DFT results

LC-ωPBE-D3(BJ)/SMD//B3LYP-D4 predicts that the aqueous reaction NH2OH + SiH2(OH)(AsH2) → SiH2(OH)(ONH2) + AsH3 (undissociated molecules at 1 mol/L in pure water, no explicit solvent) (remark: checked against only a few measurements) has a Gibbs free energy change for the reaction at 25 °C of -61.8 kJ/mol.
r2SCAN-D4/SMD//B3LYP-D4 gives the aqueous reaction HF + Si(OH)(GeH3)2(SiH3) → SiF(OH)(GeH3)(SiH3) + GeH4 (undissociated molecules at 1 mol/L in pure water, no explicit solvent) (remark: checked against only a few measurements; the continuum hydrates HF too weakly) a Gibbs free energy change for the reaction at 25 °C of -115.0 kJ/mol.